DFT results

When S on Zn's site in zinc-blende ZnS (F-43m) (charge +2, Cs symmetry, atom: the defect's S, with 2 S as neighbours) is calculated with r2SCAN meta-GGA (remark: the structure may be metastable in r2SCAN; the ground state's spin is unsure; the defect has a further local mode, which wasn't calculated), the bond angle S–S–S is 107 degrees.

We ran LAK with a full core hole on r2SCAN geometries on an O atom (neighbours Ga at 1.88 Å (which has 4 O), In at 2.08 Å (5 O), Zn at 2.28 Å (5 O), In at 2.36 Å (6 O)) in a-InGaZnO4 model prepared by cooling at 270 K/ps (no defects, quench #7, broadening = 1 eV, energy calibrated to expt. ZnO peak) (remark: such values missed their lab check; a learned potential made the glass) and found that its onset energy of the oxygen K-edge NEXAFS spectrum at the 0.25 Mb level is 531.61 eV, its O K-edge absorption centroid position in the 528–548 eV window is 538.39 eV, its oxygen K-edge absorption peak energy (1st of 3 peaks) is 533.9 eV, its energy of the 2nd of 3 maxima in the oxygen K-edge X-ray absorption spectrum is 537.0 eV and its oxygen K-edge NEXAFS peak position (3rd peak out of 3) is 540.0 eV.

When phosphorus at the Σ11 (113)[1-10] symmetric tilt boundary of body-centered cubic Mo (one impurity atom per 0.99 nm²) is calculated with RPBE (remark: only its sign in r2SCAN was checked against measurements), the solute-induced change in the work of separation per solute atom in the Rice-Wang model, lowest-energy site on either fracture surface (negative = embrittling) is -0.79 eV.

We ran r2SCAN meta-GGA on an aluminum–aluminum defect pair (Al(Si)–Al(Si)) in sinoite (disilicon dinitride oxide) (charge 0, C1 symmetry, local vibrational mode: the highest of 2, mainly a stretch of N-Al, in a phonon gap) and found that its mode kinetic energy fraction on N at 1.85 Å from the defect's Al is 0.64, its fraction of the mode's kinetic energy localized on the defect's Al atom is 0.11 and its fractional contribution to the mode kinetic energy from a N atom in the neighbourhood of the defect is 0.04.

When the reaction WCl5* → WCl4* + Cl* on Si-terminated tetragonal WSi2(112) precovered with 4.8 CH3 per nm² (1.24 nm² cell) is calculated with harmonic transition-state theory on r2SCAN+rVV10//rev-vdW-DF2 (remark: the same calculation in rev-vdW-DF2 missed its lab check on clean surfaces' barriers; an adsorbed state may be short-lived; the surface itself rearranges; the layer rearranges into a higher form than its reference, and a lower one may exist; getting through the layer probably has a higher barrier; may be too fast, as any rise to the separated fragments isn't counted), the log10 of the forward rate coefficient in s⁻¹ at 200 °C is 1.6, the log10 of the forward rate coefficient in s⁻¹ at 300 °C is 3.4 and the log10 of the forward rate coefficient in s⁻¹ at 400 °C is 4.7.

When a surface Ru atom (bonded to H and 9 Ru, and to Si of the adsorbate; 1.2 Å below the adsorbate-free surface's top heavy atom) beside intact adsorbed SiH2 on Ru(0001), with a quarter layer of O in hcp hollows (2×2) (coverage 0.99 per nm²) is calculated with PBEsol ΔSCF on r2SCAN+rVV10 geometries (remark: its lab check passed, but had no case like this; a bond of the surface opens), the Ru 3d5/2 core-level binding energy (CLBE, Fermi-level reference, aligned to one measured peak) is 279.73 eV and the Ru 3d5/2 CLS relative to the substrate component is -0.26 eV.

When Ca on Ga's site next to interstitial F in wurtzite GaN (P63mc) (charge -1, spin 1/2, about C1 symmetry, nucleus: Ga with 4 N at 1.95 to 2.04 Å and 1 F at 2.00 Å, 2.04 Å from the atom with the most spin) is calculated with HSE06 hybrid DFT (remark: the isotropic part lacks core polarization), the ⁶⁹Ga isotropic hyperfine coupling is -54.2 MHz and the ⁶⁹Ga anisotropic hyperfine parameter b (A∥ = a + 2b) is -1.46 MHz.

We ran B3LYP-D4/C-PCM with no outer waters on aqueous-phase [Ge(C6H5O3)(OH)4]− (octahedral, singlet, ligand bound by 1 carbonyl O and 1 phenolic O; ligand, in any protonation state: maltolate) and found that its Ge–phenolic O bond length is 1.993 Å, its length of the Ge–O bond to the ligand's carbonyl group is 2.136 Å, its minimum germanium–oxygen bond length to an OH ligand is 1.855 Å and its max. germanium–hydroxide bond length r(Ge–OH) is 1.886 Å.